YScO₃ (001) (Pnma) grown on Nb (110) (Im-3m); r2SCAN+rVV10 (remark: carriers leaked into the film; an idealized interface; this method failed its lab check); inverse interfacial capacitance density in the static limit 0.2 m²/F; static EOT adder with relaxed ions 0.1 Å